Calculated properties

Calculations on CuZn2V2O8 [P-1] with r2SCAN+U yield a magnetic moment per atom of 0.00 μB per atom.
With DFT-PBEsol, we obtain for trigonal Fe5 Sn1 [P-3m1] a magnetic moment per atom of 1.86 μB per atom.
With DFT-r2SCAN, we obtain for Rh3Zn4 [R-3] a magnetic moment per atom of 0.00 μB per atom.
With DFT-HSE06, we obtain for monoclinic Fe1 O6 V2 [C2/m] (remark: the magnetic order is undecided) a magnetic moment per atom of 0.44 μB per atom.
With DFT-r2SCAN, we obtain for orthorhombic Fe1 La3 [Pnma] a magnetic moment per atom of 0.00 μB per atom.
Calculations on 1T-zirconium(IV) sulfide with DFT-r2SCAN yield a magnetic moment per atom of 0.00 μB per atom.
Calculations on moncheite (platinum ditelluride) with r2SCAN+D4 yield a magnetic moment per atom of 0.00 μB per atom.
Calculations on monoclinic Cu2 K2 S4 Th1 [C2/m] with r2SCAN+rVV10 yield a magnetic moment per atom of 0.00 μB per atom.
With DFT-HSE06, we obtain for tetragonal Al2 Mg5 Te8 [I-4m2] a magnetic moment per atom of 0.00 μB per atom.
Calculations on orthorhombic Ba1 Tb2 Te4 [Pnma] with DFT-r2SCAN (remark: 4f moments left out) yield a magnetic moment per atom of 0.00 μB per atom.
With DFT-r2SCAN, we obtain for orthorhombic As2 Rh3 Y1 [Pmmn] a magnetic moment per atom of 0.00 μB per atom.
Calculations on La2FeRhSi2 [P-4m2] with DFT-r2SCAN yield a magnetic moment per atom of 0.00 μB per atom.
With r2SCAN+rVV10, we obtain for cubic Bi1 K3 O3 [P213] a magnetic moment per atom of 0.00 μB per atom.
Calculations on trigonal Al13 Ba7 [P-3m1] with DFT-r2SCAN yield a magnetic moment per atom of 0.00 μB per atom.
With r2SCAN+rVV10, we obtain for beta-lead monoxide [Pbcm] a magnetic moment per atom of 0.00 μB per atom.
With DFT-HSE06, we obtain for Sn2MoO6 [Cmmm] a magnetic moment per atom of 0.00 μB per atom.
With DFT-r2SCAN, we obtain for orthorhombic Au5 Si2 [Cmcm] a magnetic moment per atom of 0.00 μB per atom.
With rev-vdW-DF2, we obtain for Cs4NbO4 [I-4] a magnetic moment per atom of 0.00 μB per atom.
Calculations on Pb2SeS [R-3m] with r2SCANh yield a magnetic moment per atom of 0.00 μB per atom.
Calculations on cubic potassium thioantimonate [I-43m] with r2SCAN+rVV10 yield a magnetic moment per atom of 0.00 μB per atom.
With DFT-r2SCAN, we obtain for hexagonal Rh1 Sm1 Sn1 [P-62m] (remark: 4f moments left out) a magnetic moment per atom of 0.00 μB per atom.
With r2SCAN+rVV10, we obtain for Hg3HfSe2Cl6 [P21/c] a magnetic moment per atom of 0.00 μB per atom.
Calculations on monoclinic Dy3 Rh7 Si4 [C2/m] with DFT-r2SCAN (remark: 4f moments left out) yield a magnetic moment per atom of 0.00 μB per atom.
Calculations on Sc3AlB4 [Pmmm] with DFT-r2SCAN yield a magnetic moment per atom of 0.00 μB per atom.
With DFT-r2SCAN, we obtain for orthorhombic Al4 O7 Pb1 [Pmn21] a magnetic moment per atom of 0.00 μB per atom.
With r2SCAN+rVV10, we obtain for tetragonal As2 Mg1 Sn1 [P-4m2] a magnetic moment per atom of 0.00 μB per atom.
With DFT-r2SCAN, we obtain for tetragonal Si1 Ti2 [I4/mmm] a magnetic moment per atom of 0.00 μB per atom.
With DFT-HSE06, we obtain for tetragonal In1 K1 Te2 [I4/mcm] a magnetic moment per atom of 0.00 μB per atom.
Calculations on cubic Ga2 Ho3 Ni6 [Im-3m] with DFT-r2SCAN (remark: 4f moments left out) yield a magnetic moment per atom of 0.00 μB per atom.
With r2SCAN+rVV10, we obtain for orthorhombic Ge1 Mn8 [Fmmm] (remark: the magnetic order is undecided) a magnetic moment per atom of 0.65 μB per atom.
Calculations on tetragonal O9 Sr1 Ta7 [P4/mmm] with DFT-r2SCAN yield a magnetic moment per atom of 0.00 μB per atom.
Calculations on hexagonal B8 Ti1 V3 [P6/mmm] with DFT-r2SCAN yield a magnetic moment per atom of 0.00 μB per atom.